When CuHgCl4 (P-4m2) is calculated with r2SCAN, the total magnetic moment per atom is 0.17 μB per atom.
We ran r2SCAN on MgNi5O8 (F-43m) and found that its total magnetic moment per atom is 0.14 μB per atom.
When monoclinic CrMnSi₂ (P2₁, monoclinic) is calculated with PBEsol, the total magnetic moment per atom is 0.49 μB per atom.
We ran r2SCAN+rVV10 on L12 MnNi3 (Pm-3m) and found that its total magnetic moment per atom is 1.38 μB per atom. In the lab, it shows a saturation moment per atom of 1.1 μB (Cu3Au(L1_2) type, ordered, extrapolated to 0 K, highest reported value).
We ran RPBE on antiperovskite Mn₃InC and found that its total magnetic moment per atom is 1.17 μB per atom.
We ran LDA on B20 MnSi (P2₁3, cubic) (uniaxially strained by -2.4% along [110]) and found that its total magnetic moment per atom is 0.48 μB per atom. Experiment gives unstrained MnSi (P213) a saturation moment per atom of 0.2 μB (below Curie temperature).
We ran PBE on orthorhombic CoPtCu₂ (Cmmm, orthorhombic) (in the CoNiCu₂ lattice) and found that its total magnetic moment per atom is 0.44 μB per atom.
When rhombohedral MnBi₂Te₄ (R-3m, rhombohedral) is calculated with AM05, the total magnetic moment per atom is 0.71 μB per atom.
We ran PBE+U on Gd2Fe17C3 (R-3m) and found that its total magnetic moment per atom is 0.93 μB per atom.
We ran r2SCAN on orthorhombic LiNiGe₂O₆ (C222, orthorhombic) and found that its total magnetic moment per atom is 0.00 μB per atom.
When Mo3ReS6Se2 (P-6m2) (+1.5% uniaxial strain along [1-100], other dimensions held) is calculated with PBE+D3(BJ), the total magnetic moment per atom is 0.04 μB per atom.
We ran PBE+U on cubic Ba₂MnMoO₆ (Fm-3m, cubic) (+4.5% equibiaxial strain in (001)) and found that its total magnetic moment per atom is 0.50 μB per atom.
We ran optB88-vdW on tetragonal Ba₃RhVO₇ (I4mm, tetragonal) and found that its total magnetic moment per atom is 0.00 μB per atom.
We ran PBEsol on MnFe2Ni9 (P-3m1) (+3% uniaxial strain along [11-20]) and found that its total magnetic moment per atom is 1.20 μB per atom.
We ran PBE on tetragonal SbMnO₃ (I4mm, tetragonal) and found that its total magnetic moment per atom is 0.00 μB per atom.
We ran PBEsol on monoclinic FeNbO₂S₂ (Pm, monoclinic) (at 8 GPa) and found that its total magnetic moment per atom is 0.12 μB per atom.
We ran LDA on NbVO4 (Cmmm) and found that its total magnetic moment per atom is 0.31 μB per atom.
We ran PBE+U on LuMn3Fe4O12 (Immm) and found that its total magnetic moment per atom is 0.20 μB per atom.
When orthorhombic Hf₂WVO₈ (Cmmm, orthorhombic) is calculated with r2SCAN, the total magnetic moment per atom is 0.25 μB per atom.
We ran BLYP on La2FeAlO6 (P4/mmm) (at 20 GPa) (remark: doubtful) and found that its total magnetic moment per atom is 0.16 μB per atom.
We ran PBE+U on Li3MnNi2O6 (C2/m) and found that its total magnetic moment per atom is 0.50 μB per atom.
We ran LDA on wüstite (FeO) (uniaxially strained by +3% along [111]) and found that its total magnetic moment per atom is 1.96 μB per atom.
We ran PBE+U on Ca4VO6 (R-3c) and found that its total magnetic moment per atom is 0.00 μB per atom.
When ScMnAl2O6 (Pc) is calculated with PBE+U, the total magnetic moment per atom is 0.40 μB per atom.
When trigonal MgCo₃Zn₄O₈ (P3m1, trigonal) is calculated with PBE+U, the total magnetic moment per atom is 0.19 μB per atom.
We ran SCAN on tetragonal Cr₂OSe (P-4m2, tetragonal) (FM ordering) and found that its total magnetic moment per atom is 1.47 μB per atom.
When cubic MnAuNiIn (F-43m, cubic) is calculated with PBE, the total magnetic moment per atom is 1.01 μB per atom.
We ran LDA on CuInSn2O6 (Amm2) and found that its total magnetic moment per atom is 0.02 μB per atom.
We ran PBEsol on cubic Sr₂TiReO₆ (Fm-3m, cubic) and found that its total magnetic moment per atom is 0.02 μB per atom.
We ran MS2 on cubic CoTi₂O₄ (Fd-3m, cubic) and found that its total magnetic moment per atom is 0.14 μB per atom.
When hexagonal Co₃NiCu₃Zn (P-6m2, hexagonal) is calculated with PW91, the total magnetic moment per atom is 0.61 μB per atom.
When MnCoPdNi (Pmm2) is calculated with r2SCAN, the total magnetic moment per atom is 1.71 μB per atom.